Calculations on the antipolar Pbca phase of HfO₂ with Ho substituted on 18.8% of the cation sites and 4.69% of the O sites vacant for charge compensation (zero pressure, one Hf₂₆Ho₆O₆₁ SQS) with r2SCAN+rVV10 (remark: a more distorted form of the stress-free antipolar phase is lower) yield a mean net Bader charge of Ho of 2.20 e, a mean net Bader charge of Hf of 2.72 e and a mean net Bader charge of O of -1.38 e.